Calculated properties

Compound	Case	Functional	Remark	¹¹⁵In nuclear quadrupole coupling constant (C_Q) [MHz]
amorphous InGaZnO4 (cooled at 3 K/ps)	In atom (bonded to 5 O at 2.08 to 2.18 Å), defect-free, quenched sample 8	HSE06 on r2SCAN geometries	such values missed their lab check, which had only other elements; a learned potential made the glass	227